RuIr (P-6m2, hexagonal); PBE; DOS within ~0.2 eV of E$_F$ 0.913 states/eV per atom; Fermi velocity averaged over the Fermi surface 5.314 10⁵ m/s; intraband plasma frequency ω$_p$ (isotropic average) 8.185 eV; intraband plasma energy for polarisation parallel to the basal plane 8.229 eV; c-axis unscreened plasma energy 8.098 eV; ⟨ρλ⟩ (orientational average) 4.955 10⁻¹⁶ Ω m²
V$_2$NbTa$_2$C$_5$ (Imm2, orthorhombic), at the lattice parameters of Ti$_2$NbTa$_2$C$_5$; PBE; DOS within ~0.2 eV of E$_F$ 0.482 states/eV per atom
Ti2MoAl5 (Pmm2); PBEsol; DOS within ~0.2 eV of E$_F$ 0.597 states/eV per atom
CrFeBi$_2$ (P-3m1, trigonal); LDA (remark: doubtful: the run may have ended in a false, metastable or unconverged electronic or spin state); DOS within ~0.2 eV of E$_F$ 2.252 states/eV per atom; Fermi velocity averaged over the Fermi surface 1.369 10⁵ m/s; largest local spin magnetic moment μ$_{spin}$ 0.000 μ_B
Pt2SbAs (P-6m2); PW91 (remark: doubtful: the average over energy may be far from the value at the Fermi level itself, and can even change the other way); DOS within ~0.2 eV of E$_F$ 0.477 states/eV per atom
TaWNbP$_3$ (P3m1, trigonal); r2SCAN; DOS within ~0.2 eV of E$_F$ 0.340 states/eV per atom
TaWRu$_2$ (Pmmm, orthorhombic); PBEsol; DOS within ~0.2 eV of E$_F$ 1.053 states/eV per atom; Fermi velocity averaged over the Fermi surface 4.272 10⁵ m/s
PtNiSi$_2$ (Pmn2$_1$, orthorhombic); r2SCAN; DOS within ~0.2 eV of E$_F$ 0.247 states/eV per atom
FeIr3 (Pm-3m); PBE (remark: not the ground state; doubtful); DOS within ~0.2 eV of E$_F$ 1.228 states/eV per atom; Fermi velocity averaged over the Fermi surface 2.988 10⁵ m/s
InPbAsI2 (P-6m2); r²SCAN+rVV10; DOS within ~0.2 eV of E$_F$ 0.041 states/eV per atom
YNi2B2C (I4/mmm), -1% biaxial strain in the (001) plane; r2SCAN; DOS within ~0.2 eV of E$_F$ 0.491 states/eV per atom
Ta$_3$TiP$_4$ (Pm-3m, cubic); PBE+rVV10L; DOS within ~0.2 eV of E$_F$ 0.714 states/eV per atom